Relaxed structures from a DFT study of Si on Ge's site at the Lomer edge dislocation in Ge (Fd-3m)

They can include metastable forms and reference structures, such as a clean host or a free molecule. Learned potentials proposed many of the starting structures, and made any amorphous part.

The defect in the dipole's cell (Ge559Si, charge +2), relaxed in r2SCAN:
560
Lattice="19.962 -20.1924 -2.0262 19.9653 20.1924 1.9898 0 0 16.0607" pbc="T T T"
Ge 20.04 -18.033 -0.019
Ge 22.147 -16.59 -0.021
Ge 18.161 -16.545 -0.02
Ge 20.494 -12.269 -0.02
Ge 24.502 -12.269 -0.024
Ge 16.594 -12.206 -0.017
Ge 12.66 -12.08 -0.015
Ge 10.647 -10.759 -0.01
Ge 14.669 -10.761 -0.016
Ge 18.566 -10.789 -0.018
Ge 22.502 -10.816 -0.023
Ge 26.569 -10.844 -0.026
Ge 8.642 -6.772 -0.007
Ge 12.639 -6.772 -0.013
Ge 16.52 -6.606 -0.017
Ge 20.398 -6.484 -0.023
Ge 24.43 -6.446 -0.026
Ge 28.559 -6.304 -0.028
Ge 32.66 -6.304 -0.031
Ge 10.642 -5.477 -0.009
Ge 6.775 -5.266 -0.007
Ge 14.511 -5.265 -0.011
Ge 18.36 -5.05 -0.019
Ge 22.34 -5.026 -0.023
Ge 26.403 -4.95 -0.027
Ge 34.816 -4.952 -0.034
Ge 30.609 -4.771 -0.03
Ge 9.394 -1.313 -0.01
Ge 11.887 -1.314 -0.007
Ge 5.635 -0.821 -0.003
Ge 15.645 -0.82 -0.016
Ge 1.603 -0.743 -0.001
Ge 19.683 -0.742 -0.021
Ge 23.731 -0.686 -0.024
Ge 37.492 -0.687 -0.037
Ge 27.841 -0.546 -0.027
Ge 33.386 -0.537 -0.028
Ge 19.681 -19.44 1.989
Ge 22.335 -15.156 1.987
Ge 18.357 -15.129 1.989
Ge 20.395 -13.696 1.987
Ge 24.424 -13.736 1.983
Ge 16.516 -13.582 1.987
Ge 10.641 -9.423 1.996
Ge 14.665 -9.421 1.99
Ge 18.567 -9.394 1.99
Ge 22.504 -9.364 1.984
Ge 26.571 -9.34 1.982
Ge 30.608 -9.332 1.978
Ge 8.628 -8.103 2.001
Ge 12.661 -8.102 1.996
Ge 16.596 -7.976 1.992
Ge 20.495 -7.912 1.986
Ge 24.503 -7.914 1.982
Ge 28.583 -7.823 1.98
Ge 10.641 -4.176 1.998
Ge 6.866 -3.905 2.001
Ge 14.415 -3.905 1.995
Ge 18.166 -3.634 1.986
Ge 22.156 -3.591 1.983
Ge 26.273 -3.487 1.98
Ge 34.95 -3.491 1.974
Ge 30.613 -3.235 1.978
Ge 8.868 -2.601 1.997
Ge 12.415 -2.602 2.001
Ge 5.189 -2.218 2.004
Ge 16.094 -2.215 1.993
Ge 20.051 -2.148 1.989
Ge 24.076 -2.103 1.985
Ge 37.146 -2.105 1.971
Ge 28.246 -1.964 1.98
Ge 32.981 -1.963 1.974
Ge 8.272 1.972 2.001
Ge 13.011 1.971 1.995
Ge 4.102 2.113 2.006
Ge 17.18 2.111 1.991
Ge 21.206 2.157 1.987
Ge 25.166 2.225 1.983
Ge 36.051 2.23 1.972
Ge 28.841 2.614 1.974
Si 32.364 2.624 1.976
Ge 10.64 3.242 1.998
Ge 6.3 3.497 2.002
Ge 14.983 3.496 1.996
Ge 19.101 3.6 1.993
Ge 23.091 3.643 1.99
Ge 26.842 3.919 1.981
Ge 34.343 3.89 1.977
Ge 30.632 4.174 1.976
Ge 8.62 7.83 1.999
Ge 12.669 7.829 1.996
Ge 16.749 7.921 1.994
Ge 20.758 7.92 1.99
Ge 24.657 7.985 1.984
Ge 28.592 8.113 1.98
Ge 10.644 9.338 1.997
Ge 14.681 9.347 1.994
Ge 18.749 9.372 1.992
Ge 22.685 9.402 1.987
Ge 26.587 9.431 1.985
Ge 24.73 13.585 1.985
Ge 16.827 13.743 1.992
Ge 20.855 13.704 1.99
Ge 22.893 15.138 1.988
Ge 18.915 15.164 1.99
Ge 20.048 -18.033 3.997
Ge 22.152 -16.589 3.994
Ge 18.17 -16.546 3.996
Ge 20.494 -12.269 3.995
Ge 24.502 -12.269 3.991
Ge 16.592 -12.209 3.995
Ge 12.661 -12.079 4
Ge 10.647 -10.759 4.005
Ge 14.669 -10.761 3.999
Ge 18.565 -10.791 3.996
Ge 22.501 -10.816 3.992
Ge 26.569 -10.844 3.989
Ge 8.642 -6.772 4.008
Ge 12.639 -6.772 4.002
Ge 16.52 -6.606 3.998
Ge 20.397 -6.484 3.993
Ge 24.43 -6.446 3.989
Ge 28.559 -6.304 3.987
Ge 32.66 -6.304 3.984
Ge 10.642 -5.477 4.006
Ge 6.775 -5.266 4.008
Ge 14.511 -5.265 4.004
Ge 18.36 -5.05 3.996
Ge 22.34 -5.026 3.992
Ge 26.402 -4.95 3.988
Ge 34.815 -4.952 3.982
Ge 30.609 -4.771 3.985
Ge 9.394 -1.313 4.005
Ge 11.887 -1.314 4.008
Ge 5.635 -0.821 4.012
Ge 15.645 -0.82 3.999
Ge 1.604 -0.743 4.014
Ge 19.683 -0.742 3.995
Ge 23.731 -0.686 3.991
Ge 37.493 -0.688 3.979
Ge 27.841 -0.545 3.986
Ge 33.386 -0.536 3.975
Ge 7.863 0.555 4.009
Ge 13.42 0.556 4.003
Ge 3.759 0.695 4.013
Ge 17.527 0.695 4
Ge 21.576 0.751 3.996
Ge 25.614 0.829 3.992
Ge 35.619 0.831 3.978
Ge 29.374 1.325 3.978
Ge 31.871 1.349 3.95
Ge 10.643 4.778 4.005
Ge 6.435 4.96 4.009
Ge 14.852 4.958 4.002
Ge 18.914 5.033 3.999
Ge 22.894 5.059 3.995
Ge 26.742 5.276 3.987
Ge 34.469 5.268 3.977
Ge 30.613 5.484 3.981
Ge 8.591 6.311 4.007
Ge 12.694 6.31 4.003
Ge 16.824 6.454 4.002
Ge 20.856 6.492 3.999
Ge 24.733 6.616 3.993
Ge 28.616 6.779 3.986
Ge 32.61 6.783 3.984
Ge 18.75 10.825 4
Ge 22.685 10.796 3.994
Ge 26.584 10.771 3.992
Ge 14.683 10.851 4.002
Ge 24.658 12.214 3.993
Ge 16.749 12.277 4
Ge 20.758 12.277 3.997
Ge 12.669 12.369 4.003
Ge 19.099 16.597 3.998
Ge 23.081 16.555 3.997
Ge 21.203 18.042 3.995
Ge 19.681 -19.44 6.004
Ge 22.336 -15.156 6.002
Ge 18.359 -15.128 6.004
Ge 20.397 -13.695 6.002
Ge 24.425 -13.735 5.999
Ge 16.523 -13.575 6.006
Ge 10.641 -9.423 6.011
Ge 14.666 -9.421 6.005
Ge 18.567 -9.395 6.003
Ge 22.504 -9.364 5.999
Ge 26.571 -9.34 5.997
Ge 30.608 -9.332 5.994
Ge 8.628 -8.103 6.016
Ge 12.661 -8.103 6.011
Ge 16.596 -7.976 6.007
Ge 20.494 -7.913 6.001
Ge 24.503 -7.913 5.997
Ge 28.583 -7.823 5.995
Ge 10.64 -4.176 6.013
Ge 6.866 -3.905 6.016
Ge 14.415 -3.906 6.01
Ge 18.166 -3.634 6.001
Ge 22.155 -3.592 5.998
Ge 26.272 -3.487 5.995
Ge 34.945 -3.484 5.987
Ge 30.612 -3.233 5.992
Ge 8.868 -2.601 6.013
Ge 12.415 -2.602 6.017
Ge 5.189 -2.218 6.019
Ge 16.094 -2.215 6.008
Ge 20.051 -2.148 6.004
Ge 24.076 -2.103 6
Ge 37.144 -2.104 5.986
Ge 28.244 -1.962 5.995
Ge 32.975 -1.954 5.985
Ge 8.273 1.972 6.016
Ge 13.011 1.971 6.01
Ge 4.105 2.113 6.021
Ge 17.18 2.111 6.006
Ge 21.205 2.157 6.002
Ge 25.162 2.224 5.997
Ge 36.062 2.229 5.986
Ge 28.843 2.611 5.987
Ge 32.386 2.612 5.983
Ge 10.64 3.242 6.013
Ge 6.301 3.497 6.016
Ge 14.983 3.496 6.011
Ge 19.1 3.6 6.008
Ge 23.089 3.643 6.005
Ge 26.841 3.913 5.994
Ge 34.386 3.917 5.991
Ge 30.615 4.188 5.992
Ge 8.62 7.83 6.014
Ge 12.669 7.829 6.011
Ge 16.75 7.921 6.009
Ge 20.759 7.92 6.005
Ge 24.658 7.986 5.999
Ge 28.595 8.109 5.993
Ge 10.644 9.338 6.012
Ge 14.681 9.347 6.009
Ge 18.749 9.372 6.007
Ge 22.686 9.402 6.002
Ge 26.59 9.428 5.999
Ge 24.729 13.585 6.001
Ge 16.826 13.744 6.008
Ge 20.855 13.704 6.005
Ge 22.893 15.138 6.004
Ge 18.915 15.164 6.005
Ge 20.048 -18.033 8.012
Ge 22.153 -16.589 8.009
Ge 18.171 -16.545 8.011
Ge 20.495 -12.269 8.011
Ge 24.502 -12.268 8.007
Ge 16.595 -12.205 8.014
Ge 12.661 -12.079 8.015
Ge 10.647 -10.759 8.02
Ge 14.67 -10.76 8.014
Ge 18.568 -10.788 8.013
Ge 22.502 -10.816 8.007
Ge 26.57 -10.844 8.005
Ge 8.642 -6.772 8.023
Ge 12.639 -6.772 8.017
Ge 16.52 -6.606 8.014
Ge 20.397 -6.485 8.008
Ge 24.43 -6.446 8.004
Ge 28.559 -6.303 8.002
Ge 32.66 -6.304 7.999
Ge 10.642 -5.478 8.022
Ge 6.775 -5.266 8.024
Ge 14.511 -5.266 8.019
Ge 18.36 -5.05 8.011
Ge 22.34 -5.026 8.007
Ge 26.403 -4.95 8.003
Ge 34.814 -4.949 7.995
Ge 30.609 -4.77 8
Ge 9.394 -1.313 8.02
Ge 11.887 -1.314 8.023
Ge 5.635 -0.821 8.027
Ge 15.645 -0.821 8.014
Ge 1.604 -0.743 8.029
Ge 19.682 -0.742 8.01
Ge 23.729 -0.687 8.006
Ge 37.492 -0.686 7.993
Ge 27.836 -0.546 8.002
Ge 33.389 -0.545 7.997
Ge 7.863 0.555 8.024
Ge 13.419 0.556 8.018
Ge 3.759 0.695 8.028
Ge 17.527 0.695 8.015
Ge 21.574 0.751 8.012
Ge 25.611 0.829 8.007
Ge 35.617 0.832 7.994
Ge 29.368 1.323 7.996
Ge 31.86 1.324 7.995
Ge 10.644 4.778 8.02
Ge 6.436 4.96 8.024
Ge 14.852 4.958 8.018
Ge 18.914 5.033 8.014
Ge 22.895 5.059 8.01
Ge 26.745 5.273 8.001
Ge 34.478 5.276 7.999
Ge 30.613 5.487 8
Ge 8.592 6.311 8.022
Ge 12.694 6.31 8.018
Ge 16.824 6.454 8.017
Ge 20.857 6.493 8.014
Ge 24.735 6.614 8.007
Ge 28.615 6.781 8.004
Ge 32.612 6.783 7.999
Ge 18.751 10.825 8.015
Ge 22.686 10.796 8.01
Ge 26.586 10.769 8.006
Ge 14.683 10.851 8.017
Ge 24.659 12.213 8.008
Ge 16.75 12.276 8.015
Ge 20.758 12.277 8.012
Ge 12.67 12.369 8.018
Ge 19.098 16.598 8.014
Ge 23.081 16.555 8.012
Ge 21.202 18.042 8.011
Ge 19.681 -19.44 10.019
Ge 22.336 -15.156 10.017
Ge 18.359 -15.128 10.019
Ge 20.397 -13.695 10.017
Ge 24.425 -13.735 10.014
Ge 16.523 -13.575 10.022
Ge 10.642 -9.424 10.027
Ge 14.666 -9.421 10.021
Ge 18.567 -9.395 10.021
Ge 22.504 -9.364 10.015
Ge 26.572 -9.339 10.012
Ge 30.608 -9.332 10.009
Ge 8.628 -8.103 10.032
Ge 12.661 -8.103 10.026
Ge 16.596 -7.976 10.023
Ge 20.494 -7.912 10.018
Ge 24.504 -7.913 10.013
Ge 28.584 -7.822 10.01
Ge 10.64 -4.176 10.028
Ge 6.865 -3.905 10.031
Ge 14.415 -3.906 10.025
Ge 18.166 -3.634 10.016
Ge 22.155 -3.592 10.013
Ge 26.272 -3.488 10.01
Ge 34.949 -3.49 10.005
Ge 30.612 -3.235 10.008
Ge 8.868 -2.601 10.028
Ge 12.415 -2.602 10.032
Ge 5.189 -2.218 10.034
Ge 16.094 -2.215 10.023
Ge 20.051 -2.148 10.019
Ge 24.075 -2.104 10.015
Ge 37.145 -2.104 10.001
Ge 28.243 -1.962 10.01
Ge 32.978 -1.963 10.004
Ge 8.273 1.972 10.032
Ge 13.011 1.971 10.026
Ge 4.106 2.113 10.036
Ge 17.18 2.111 10.021
Ge 21.204 2.157 10.017
Ge 25.161 2.224 10.013
Ge 36.064 2.228 10.002
Ge 28.841 2.611 10.004
Ge 32.386 2.611 10.007
Ge 10.64 3.242 10.028
Ge 6.302 3.498 10.032
Ge 14.983 3.495 10.026
Ge 19.1 3.6 10.024
Ge 23.089 3.643 10.02
Ge 26.84 3.914 10.011
Ge 34.387 3.915 10.006
Ge 30.614 4.185 10.007
Ge 8.621 7.83 10.03
Ge 12.67 7.829 10.026
Ge 16.75 7.921 10.024
Ge 20.759 7.92 10.021
Ge 24.658 7.984 10.014
Ge 28.593 8.111 10.01
Ge 10.645 9.338 10.027
Ge 14.681 9.347 10.024
Ge 18.749 9.372 10.023
Ge 22.687 9.402 10.017
Ge 26.589 9.43 10.015
Ge 24.73 13.584 10.016
Ge 16.825 13.745 10.022
Ge 20.855 13.704 10.02
Ge 22.893 15.137 10.018
Ge 18.915 15.164 10.02
Ge 20.048 -18.033 12.027
Ge 22.152 -16.589 12.024
Ge 18.17 -16.546 12.026
Ge 20.494 -12.269 12.026
Ge 24.502 -12.269 12.022
Ge 16.592 -12.209 12.032
Ge 12.661 -12.079 12.03
Ge 10.647 -10.76 12.036
Ge 14.669 -10.761 12.03
Ge 18.565 -10.79 12.03
Ge 22.502 -10.816 12.022
Ge 26.57 -10.844 12.02
Ge 8.642 -6.772 12.038
Ge 12.639 -6.772 12.033
Ge 16.52 -6.606 12.029
Ge 20.398 -6.484 12.023
Ge 24.43 -6.446 12.02
Ge 28.559 -6.303 12.018
Ge 32.66 -6.304 12.015
Ge 10.642 -5.477 12.037
Ge 6.775 -5.266 12.039
Ge 14.511 -5.265 12.034
Ge 18.36 -5.05 12.027
Ge 22.34 -5.026 12.023
Ge 26.403 -4.95 12.019
Ge 34.814 -4.949 12.014
Ge 30.609 -4.771 12.016
Ge 9.394 -1.313 12.036
Ge 11.887 -1.314 12.039
Ge 5.635 -0.821 12.042
Ge 15.645 -0.821 12.029
Ge 1.604 -0.744 12.044
Ge 19.682 -0.742 12.025
Ge 23.729 -0.687 12.021
Ge 37.492 -0.687 12.009
Ge 27.836 -0.547 12.018
Ge 33.39 -0.546 12.011
Ge 7.863 0.555 12.04
Ge 13.419 0.556 12.034
Ge 3.759 0.695 12.043
Ge 17.527 0.695 12.03
Ge 21.575 0.751 12.027
Ge 25.611 0.829 12.022
Ge 35.617 0.831 12.01
Ge 29.368 1.323 12.013
Ge 31.86 1.324 12.02
Ge 10.643 4.778 12.036
Ge 6.436 4.96 12.04
Ge 14.852 4.958 12.033
Ge 18.915 5.033 12.03
Ge 22.895 5.059 12.026
Ge 26.745 5.273 12.018
Ge 34.478 5.276 12.014
Ge 30.613 5.487 12.014
Ge 8.592 6.311 12.037
Ge 12.694 6.31 12.034
Ge 16.825 6.454 12.032
Ge 20.857 6.492 12.029
Ge 24.735 6.614 12.023
Ge 28.616 6.78 12.02
Ge 32.613 6.782 12.013
Ge 18.75 10.826 12.03
Ge 22.686 10.796 12.024
Ge 26.585 10.769 12.023
Ge 14.683 10.852 12.032
Ge 24.658 12.213 12.024
Ge 16.748 12.279 12.03
Ge 20.758 12.277 12.027
Ge 12.67 12.37 12.033
Ge 19.098 16.598 12.029
Ge 23.081 16.555 12.027
Ge 21.203 18.042 12.026
Ge 19.68 -19.44 14.034
Ge 22.335 -15.156 14.033
Ge 18.357 -15.129 14.034
Ge 20.395 -13.696 14.033
Ge 24.424 -13.736 14.029
Ge 16.517 -13.581 14.041
Ge 10.641 -9.423 14.042
Ge 14.666 -9.421 14.036
Ge 18.567 -9.394 14.036
Ge 22.504 -9.364 14.03
Ge 26.572 -9.339 14.027
Ge 30.608 -9.332 14.024
Ge 8.628 -8.103 14.046
Ge 12.661 -8.102 14.041
Ge 16.596 -7.976 14.038
Ge 20.495 -7.912 14.032
Ge 24.504 -7.913 14.028
Ge 28.584 -7.823 14.025
Ge 10.64 -4.176 14.044
Ge 6.865 -3.904 14.046
Ge 14.415 -3.905 14.041
Ge 18.166 -3.634 14.032
Ge 22.155 -3.591 14.029
Ge 26.273 -3.487 14.026
Ge 34.946 -3.485 14.023
Ge 30.612 -3.233 14.024
Ge 8.868 -2.601 14.043
Ge 12.415 -2.602 14.047
Ge 5.189 -2.218 14.05
Ge 16.094 -2.215 14.039
Ge 20.051 -2.148 14.035
Ge 24.076 -2.103 14.031
Ge 37.144 -2.104 14.017
Ge 28.245 -1.963 14.026
Ge 32.976 -1.955 14.023
Ge 8.273 1.972 14.047
Ge 13.011 1.971 14.041
Ge 17.18 2.111 14.037
Ge 21.205 2.157 14.033
Ge 25.162 2.223 14.029
Ge 36.063 2.228 14.018
Ge 28.844 2.611 14.021
Ge 32.387 2.611 14.033
Ge 10.64 3.242 14.043
Ge 6.301 3.497 14.047
Ge 14.983 3.496 14.041
Ge 19.1 3.6 14.039
Ge 23.09 3.643 14.036
Ge 26.842 3.913 14.027
Ge 34.387 3.916 14.022
Ge 30.616 4.187 14.023
Ge 8.62 7.83 14.045
Ge 12.67 7.829 14.041
Ge 16.75 7.921 14.039
Ge 20.759 7.92 14.035
Ge 24.658 7.985 14.029
Ge 28.595 8.109 14.027
Ge 10.645 9.339 14.043
Ge 14.681 9.347 14.039
Ge 18.749 9.372 14.037
Ge 22.686 9.402 14.032
Ge 26.59 9.428 14.031
Ge 24.729 13.585 14.031
Ge 16.825 13.745 14.039
Ge 20.855 13.704 14.035
Ge 22.893 15.138 14.034
Ge 18.915 15.164 14.036
Ge 4.105 2.112 14.051
Ge 13.42 0.556 16.049
Ge 17.527 0.695 16.046
Ge 21.576 0.751 16.042
Ge 25.614 0.829 16.038
Ge 35.617 0.831 16.025
Ge 29.373 1.325 16.032
Ge 14.852 4.958 16.048
Ge 18.914 5.033 16.045
Ge 22.894 5.059 16.041
Ge 26.742 5.276 16.032
Ge 34.47 5.267 16.037
Ge 30.613 5.485 16.032
Ge 12.694 6.31 16.049
Ge 16.824 6.454 16.047
Ge 20.856 6.493 16.045
Ge 24.733 6.616 16.038
Ge 28.615 6.779 16.037
Ge 32.612 6.782 16.028
Ge 18.751 10.824 16.045
Ge 22.686 10.796 16.04
Ge 26.585 10.77 16.037
Ge 14.683 10.851 16.047
Ge 24.658 12.214 16.038
Ge 16.75 12.276 16.045
Ge 20.758 12.277 16.042
Ge 12.67 12.369 16.048
Ge 19.098 16.598 16.044
Ge 23.081 16.555 16.042
Ge 21.202 18.042 16.041
Ge 7.862 0.555 16.055
Ge 3.758 0.695 16.059
Ge 31.869 1.346 16.063
Ge 10.643 4.778 16.051
Ge 6.435 4.96 16.055
Ge 8.591 6.311 16.052
